SiO2 on Si(001) (model 2), Si atom (bonded to 4 O at 1.62 to 1.65 Å; 3.9 Å from the defect's centre; 2.3 Å into the amorphous SiO2 from the other interface) at interstitial H (charge +1; 5.4 Å into the amorphous SiO2 from the interface) in a stack by PBEsol ΔSCF on HSE06 geometries (remark: atoms' shifts narrowly missed their lab check; one small model of the interface; the frozen core made Si's shifts 12% too large in test molecules) -> Si 2p core-level shift relative to the same atom in the defect-free structure 0.59 eV, initial-state Si 2p binding energy shift relative to the same atom in the defect-free structure 0.61 eV, Si 2p chemical shift due to final-state effects, relative to the same atom in the defect-free system -0.02 eV
SiO2 on polar-face GaN, Si atom (bonded to 2 O at 1.64 to 1.67 Å, 1 N at 1.79 Å and 1 Ga at 2.48 Å; 1.4 Å from the defect's centre; 1.1 Å into the amorphous SiO2 from the interface at the N face (000-1) of GaN) at an O vacancy (charge 0; 1.7 Å into the amorphous SiO2 from the interface at the N face (000-1) of GaN) in a stack by r2SCAN ΔSCF on HSE06 geometries (remark: atoms' shifts narrowly missed their lab check; one small model of the interface; the frozen core made Si's shifts 12% too large in test molecules) -> Si 2p core-level shift relative to the same atom in the defect-free structure -0.28 eV
amorphous HfO2 on an amorphous SiO2 substrate, Si atom (bonded to 1 H at 1.47 Å and 3 O at 1.60 to 1.64 Å; bonded to the added H; 1.3 Å into the amorphous SiO2 from the interface) at an O vacancy with added 2 H (charge 0; 0.6 Å into the amorphous HfO2 from the interface) in a stack by r2SCAN ΔSCF on HSE06 geometries (remark: atoms' shifts narrowly missed their lab check; one small model of the interface; includes a wider rearrangement of the stack; the frozen core made Si's shifts 12% too large in test molecules) -> Si 2p core-electron binding energy shift (ΔCEBE), zeroed at the interior average of the amorphous SiO2 film without the defect -0.25 eV
SiO2 on strained Si0.75Ge0.25(110) lattice-matched in plane to Si, Si atom (bonded to 1 H at 1.51 Å, 1 O at 1.72 Å and 3 Si at 2.36 to 2.45 Å; bonded to the added H; 0.4 Å into the Si0.75Ge0.25 from the interface) at interstitial H (charge -1; 0.1 Å into the Si0.75Ge0.25 from the interface) in a stack by PBEsol ΔSCF on HSE06 geometries (remark: atoms' shifts narrowly missed their lab check; one small model of the interface; the frozen core made Si's shifts 12% too large in test molecules) -> Si 2p binding energy shift referenced to the average in the interior of defect-free Si0.75Ge0.25 -0.08 eV, ΔE_init(Si 2p) relative to the mean binding energy inside defect-free Si0.75Ge0.25 -0.47 eV, screening contribution to the Si 2p core-level shift, referenced to the average inside the Si0.75Ge0.25 without the defect 0.39 eV
4H-silicon carbide, (B_Si + S_C) complex, 4H polytype, charge +1, on the Si site with 4 C at 1.88 to 1.89 Å and the C site with 4 Si at 1.88 to 1.90 Å, atom: Si with 3 C at 1.84 Å and 1 S at 2.18 Å, 2.2 Å from the defect by HSE06 ΔSCF on r2SCAN geometries (remark: such values missed their lab check; the frozen core may make Si's shifts 10 to 20% too large) -> Si 2p core-level shift relative to the same site in the perfect crystal 0.96 eV, Si 2p core-level shift with respect to the site-averaged pristine bulk value 0.94 eV
Al2O3 on Si(001), Si atom (bonded to 1 F at 1.60 Å, 1 O at 1.65 Å and 2 Si at 2.31 to 2.33 Å; bonded to the added F; 0.8 Å into the Si from the interface) at a Si dangling bond (backed by two Si and one O) with added F (charge 0; 0.2 Å into the Si from the interface) in a stack by r2SCAN ΔSCF on HSE06 geometries (remark: atoms' shifts narrowly missed their lab check; one small model of the interface; the frozen core made Si's shifts 12% too large in test molecules) -> Si 2p core-level shift relative to the same atom in the defect-free structure 0.99 eV
SiO2 on a 4H-SiC(11-20) substrate, Si atom (bonded to 2 O at 1.65 to 1.66 Å, 1 C at 1.89 Å and 1 Si at 2.33 Å; 1.6 Å from the defect's centre; 0.7 Å into the amorphous SiO2 from the interface) at an O vacancy (charge 0; 2.0 Å into the amorphous SiO2 from the interface) in a stack by PBEsol ΔSCF on HSE06 geometries (remark: atoms' shifts narrowly missed their lab check; one small model of the interface; the frozen core made Si's shifts 12% too large in test molecules; includes this model's interface dipole) -> ΔEB(Si 2p) relative to the mean EB inside the 4H-SiC without the defect 0.76 eV, initial-state (IS) core-level shift ΔEIS of Si 2p, with the mean binding energy inside defect-free 4H-SiC taken as zero 0.34 eV, screening term in ΔEB(Si 2p), with the mean line inside the defect-free 4H-SiC taken as zero 0.42 eV
disilicon dinitride oxide (Cmc21), Cu_Si defect, charge -3, atom: Si with 1 O at 1.55 Å and 3 N at 1.77 to 1.78 Å, 3.1 Å from the defect by r2SCAN ΔSCF (remark: such values missed their lab check; the frozen core may make Si's shifts 10 to 20% too large) -> Si 2p core-level shift relative to the perfect crystal -2.82 eV, initial-state term of ΔEB(Si 2p) (defective minus perfect crystal) -2.74 eV, final-state contribution to the Si 2p core-level shift relative to the perfect crystal -0.08 eV
Hf0.5Zr0.5O2/SiO2 on Si(001), Si atom (bonded to 1 O at 1.68 Å and 3 Si at 2.39 to 2.49 Å; 1.3 Å from the defect's centre; 0.3 Å into the Si from the Si/SiO2 interface at the channel's upper face) at an O vacancy (charge 0; 0.1 Å into the amorphous SiO2 from the Si/SiO2 interface at the channel's upper face) in a stack by HSE06 ΔSCF (remark: atoms' shifts narrowly missed their lab check; one small model of the interface; the frozen core made Si's shifts 12% too large in test molecules) -> Si 2p core-level shift relative to the same atom in the defect-free structure -0.65 eV
Si3N4/Si(111) stack, Si atom (bonded to 2 N at 1.76 to 1.79 Å and 2 Si at 2.32 to 2.52 Å; 1.1 Å from the defect's centre; 2.4 Å into the amorphous Si3N4 from the interface) at an N vacancy (charge -1; 2.2 Å into the amorphous Si3N4 from the interface) in a stack by r2SCAN ΔSCF on HSE06 geometries (remark: atoms' shifts narrowly missed their lab check; one small model of the interface; the frozen core made Si's shifts 12% too large in test molecules; includes this model's interface dipole) -> Si 2p binding energy shift with respect to the average in the interior of defect-free silicon 1.23 eV
amorphous SiO2 with an orthorhombic Hf0.5Zr0.5O2(100) overlayer, Si atom (bonded to 4 O at 1.58 to 1.70 Å; 1.0 Å from the defect's centre; 1.0 Å into the amorphous SiO2 from the interface) at an O vacancy with added 2 H (charge +2; 0.7 Å into the amorphous SiO2 from the interface) in a stack by r2SCAN ΔSCF on HSE06 geometries (remark: atoms' shifts narrowly missed their lab check; one small model of the interface; the alloy is an ordered stand-in; includes a wider rearrangement of the stack; the frozen core made Si's shifts 12% too large in test molecules) -> Si 2p core-electron binding energy shift (ΔCEBE), zeroed at the interior average of the amorphous SiO2 film without the defect 0.54 eV
fully strained Si0.5Ge0.5 on Si(001), Si atom (bonded to 4 Si at 2.35 to 2.63 Å; 2.1 Å from the defect's centre; 1.0 Å into the Si0.5Ge0.5 from the interface) at a Si vacancy (charge -2; 2.1 Å into the Si0.5Ge0.5 from the interface) in a stack by r2SCAN ΔSCF on HSE06 geometries (remark: atoms' shifts narrowly missed their lab check; one small model of the interface; the frozen core made Si's shifts 12% too large in test molecules) -> Si 2p binding energy shift referenced to the average in the interior of defect-free Si0.5Ge0.5 -0.77 eV